Simulation summary

When the V_O–Y_Hf complex in o-HfO2 in Pca21 (charge 0, spin 1/2, on the O site with 3 Hf at a mean 2.10 Å, about C1 symmetry, nucleus: O with 4 Hf at 2.09 to 2.33 Å, 2.2 Å from the atom with the most spin) is calculated with r2SCAN on HSE06 geometries (remark: the electron may be partly the host's own; the sign means little, as η is near 1), the eQV_zz/h at the ¹⁷O nucleus is 1.00 MHz.
When the V_O–Y_Hf complex in hafnon (HfSiO4) (charge 0, spin 1/2, about Cs symmetry, nucleus: O with 1 Si at 1.62 Å and 2 Hf at 2.22 to 2.24 Å, 1.62 Å from the atom with the most spin) is calculated with r2SCAN on HSE06 geometries (remark: this charge is never the stable one), the eQV_zz/h at the ¹⁷O nucleus is 3.46 MHz and the N↑ − N↓ in the atom's Voronoi cell is 0.088 electrons.
When the V_O–W_Hf complex in ordered Hf0.5Zr0.5O2 in Pc (polar orthorhombic phase, Hf and Zr in alternate (001) planes, charge +3, spin 1/2, on the O site with 2 Hf and 2 Zr at a mean 2.19 Å, about C1 symmetry, nucleus: O with 1 W at 1.81 Å, 1 Hf at 2.38 Å and 1 Zr at 2.40 Å, 1.81 Å from the atom with the most spin) is calculated with r2SCAN on HSE06 geometries (remark: the sign means little, as η is near 1), the eQV_zz/h at the ¹⁷O nucleus is -1.05 MHz.
We ran r2SCAN on HSE06 geometries on the S_O–Mg_Si complex in α-quartz SiO2 (charge +1, spin 1/2, about C1 symmetry, nucleus: O with 1 Si at 1.57 Å and 1 Mg at 1.84 Å, 3.06 Å from the atom with the most spin) (remark: this charge is never the stable one) and found that its eQV_zz/h at the ¹⁷O nucleus is -2.34 MHz and its N↑ − N↓ in the atom's Voronoi cell is 0.011 electrons.
When the Ti_Zr–Ca_Zr complex in monoclinic ZrO2 in P21/c (charge -1, spin 1/2, about C1 symmetry, nucleus: O with 3 Zr at 2.16 to 2.20 Å and 1 O at 2.17 Å, with the most spin) is calculated with r2SCAN on HSE06 geometries (remark: this charge is never the stable one), the eQV_zz/h at the ¹⁷O nucleus is -8.36 MHz and the N↑ − N↓ in the atom's Voronoi cell is 0.554 electrons.
When the O_i–Hf_Al complex in α-Al2O3 in R-3c (charge 0, spin 1/2, about C1 symmetry, nucleus: O with 3 Al at 1.84 to 1.98 Å and 1 O at 1.88 Å, with the most spin) is calculated with r2SCAN on HSE06 geometries (remark: this charge is never the stable one), the eQV_zz/h at the ¹⁷O nucleus is -6.13 MHz and the N↑ − N↓ in the atom's Voronoi cell is 0.509 electrons.